At the PET-MAD-S 1.6 (machine-learned potential) level, Rh2B (#58) (remark: doubtful: it relaxed to a cell whose proportions differ from the given one's by over 8%; without LO-TO splitting) shows a highest zone-center phonon of 618 cm-1.
According to DFT-PBEsol, TaRu3Co2Al4 (#38) (remark: without LO-TO splitting) has a highest zone-center phonon of 385 cm-1.
At the MACE-MPA-0 (machine-learned potential) level, SrLa4Te5 (#139) (remark: without LO-TO splitting) shows a highest zone-center phonon of 142 cm-1.
According to EAM (force field), FeCo2Pt (#119) (remark: without LO-TO splitting) has a highest zone-center phonon of 277 cm-1.
At the MACE-MPA-0 (machine-learned potential) level, Co4PtNi (#25) (remark: without LO-TO splitting) shows a highest zone-center phonon of 227 cm-1.
At the PET-MAD-S 1.6 (machine-learned potential) level, CaSc4Pd5 (#123) (remark: without LO-TO splitting) shows a highest zone-center phonon of 250 cm-1.
At the SevenNet-l3i5 (machine-learned potential) level, MnPt2Zn8 (#71) (remark: not the ground state; without LO-TO splitting) shows a highest zone-center phonon of 224 cm-1.
At the MEAM (force field) level, Pd13Ni2 (#2) (remark: without LO-TO splitting) shows a highest zone-center phonon of 203 cm-1.